First-principles data

Calculations on ZrNbCAs (space group P-3m1) (P-3m1 order with 10% unlike pairs) with r2SCAN+rVV10 yield an average DOS within approximately ±0.4 eV of the Fermi level of 0.208 states/eV per atom. With r²SCAN, we obtain for Al11 Cr4 (space group P-1) (ε = +3.6% along [100], all other strain components zero) an average DOS within approximately ±0.4 eV of the Fermi level of 0.387 states/eV per atom, a spin polarisation of the electronic states near the Fermi level of -46.14 % and a largest atomic spin magnetic moment of 2.221 Bohr magnetons. Calculations on Mn1 O4 (space group P2/m) (ferromagnetic) with r2SCAN+D3(BJ) yield an average DOS within approximately ±0.4 eV of the Fermi level of 0.115 states/eV per atom, a spin polarisation of the electronic states near the Fermi level of 99.18 % and a largest atomic spin magnetic moment of 2.664 Bohr magnetons. With LDA, we obtain for Co4 Mn1 Te6 (space group R-3) (remark: not the ground state) an average DOS within approximately ±0.4 eV of the Fermi level of 0.828 states/eV per atom, a spin polarisation of the electronic states near the Fermi level of -9.07 % and a largest atomic spin magnetic moment of 3.172 Bohr magnetons.